At the DFT-r2SCAN level, Ag5SnPbO6 (P312) (-2.25% uniaxial strain along [11-20]) shows a c of 6.475 Å, a density of 8.421 g/cc, a mean distance to the closest neighbouring atom of 2.154 Å, a d_min(Sn–first shell) of 2.092 Å and a longest Sn–neighbour distance in the first coordination sphere of 2.102 Å.
At the DFT-PBEsol level, tetragonal PbSiGe2 (P-4m2, No. 115) (-1.2% uniaxial strain parallel to [100]) shows a c of 6.044 Å, a density of 6.149 g/cc, a mean distance to the closest neighbouring atom of 2.501 Å, a d_min(Si–first shell) of 2.438 Å, a longest Si–neighbour distance in the first coordination sphere of 2.450 Å and a mean strain normal to the load axis of 0.376 %.